Computed values

Calculations on rhombohedral ScSbSe₃ (space group R3m) (at 8 GPa) with optB88-vdW yield an average volume per atom of 22.6 Å^3/atom. With DFT (LDA), we obtain for GaB3N2P2 (space group Pmm2) (at 2 GPa) an electron effective mass m* of 0.47 m0. Calculations on tetragonal RuVSi₄ (space group P4/mmm) with SevenNet-0 (machine-learned potential) yield an E_f of -0.31 eV per atom. Experimentally, Mg2Nb (phase not stated) has a band gap of 0 eV (a metal, no gap). With DFT-PBE, we obtain for orthorhombic Mg₂Nb (space group Fddd) a calculated VBM–CBM gap of 0.00 eV. Calculations on tetragonal SnCuO₂ (space group P4mm) with DFT-r2SCAN yield an electronic density of states near the Fermi level (within about 0.2 eV) of 0.311 states/eV per atom and an average Fermi velocity of 4.204 10⁵ m/s. With LAK, we obtain for Ge a calculated minimum direct band gap of 0.182 eV. With EAM (force field), we obtain for Ni3Fe (space group Pmmn) an energy relative to the P2/m phase of 19.03 meV atom⁻¹. Calculations on monoclinic K₂Pb₂Se₅ (space group C2/c) (on the lattice of K2Sn2Se5) with DFT-PBE yield an electronic density of states near the Fermi level (within about 0.4 eV) of 0.240 states/eV per atom.